DFT results

CaPtZnAl2 [I4mm], (100) surface, 6.2 Å film
functional: SevenNet-l3i5 (machine-learned potential)
surface energy: 0.96 J/m²

La<sub>6</sub>NiSn<sub>2</sub>(111) surface [Fm-3m, No. 225], thickness t = 17.6 Å
functional: DFT (LDA)
density of states within about 0.2 eV of the Fermi level: 1.135 states/eV per atom

MgLa<sub>3</sub>In<sub>12</sub> [P4/mmm, No. 123], neutral In-site vacancy (site 4 of 5), supercell of 32 atoms
functional: N12
density of states within about 0.4 eV of the Fermi level: 0.569 states/eV per atom

ScPt<sub>3</sub>Al<sub>2</sub> [P6<sub>3</sub>/mmc, No. 194]
functional: PET-MAD-S 1.6 (machine-learned potential)
bulk modulus: 157 GPa

Rb<sub>6</sub>Zr<sub>3</sub>S<sub>2</sub>F<sub>16</sub> [P1, No. 1], dopant pair: middle
functional: hybrid DFT (HSE06)
remark: doubtful: it includes the strain energy of another functional's geometry
interaction energy of the pair (negative for attraction): -3.085 eV

TiMnFe<sub>4</sub> [F-43m, No. 216], neutral Mn-site vacancy, pure-element reservoirs, 24-atom supercell
functional: DFT (PBEsol)
remark: doubtful
defect formation energy: 2.80 eV

La<sub>3</sub>Pt<sub>2</sub>NiIn<sub>3</sub>(10-10) surface [P-62m, No. 189], thickness t = 13.1 Å
functional: hybrid DFT (HSE06)
remark: doubtful: it includes the strain energy of another functional's geometry
surface energy: 1.17 J/m²

Li<sub>2</sub>O [P4<sub>2</sub>/mnm, No. 136], O-site S, 1 out of 8
functional: hybrid DFT (HSE06)
calculated widest gap near the Fermi level: 4.265 eV
calculated gap between filled and empty levels: 4.265 eV
observed: undoped Li2O (Fm-3m): band gap 8.0 eV (single crystal)

CsMnBr<sub>3</sub>(10-10) surface [P6<sub>3</sub>/mmc, No. 194], thickness t = 19.6 Å
functional: DFT (r2SCAN)
remark: not the ground state
calculated band gap: 2.31 eV

Ca<sub>2</sub>ZnSn [P4/mmm, No. 123], neutral antisite Sn on the Zn sublattice, supercell of 32 atoms
functional: hybrid DFT (HSE06)
density of states within about 0.4 eV of the Fermi level: 0.356 states/eV per atom

WRuNi2 [I-4m2], (100) surface, 5.5 Å film
functional: DFT (r2SCAN)
density of states within about 0.2 eV of the Fermi level: 1.179 states/eV per atom

Cd<sub>8</sub>Zn<sub>2</sub>SeS<sub>7</sub>Te<sub>2</sub> [C2, No. 5]
functional: DFT (PBEsol)
calculated band gap: 0.39 eV

Li<sub>2</sub>CdSiTe<sub>2</sub>Se<sub>2</sub> [C2, No. 5]
functional: hybrid DFT (HSE06)
bulk modulus: 33 GPa

MgCd<sub>5</sub>S<sub>2</sub>Se<sub>4</sub> [R3, No. 146]
functional: DFT (r2SCAN)
lattice constant a: 7.375 Å
lattice constant c: 20.79 Å

HfNiGe [F-43m, No. 216]
functional: DFT (LDA)
mean electron mass: 0.60 electron masses

chalcopyrite CuAlSe<sub>2</sub>, Cu-site Sc, 1 out of 8
functional: hybrid DFT (HSE06)
remark: doubtful: it includes the strain energy of another functional's geometry
substitution energy: 0.81 eV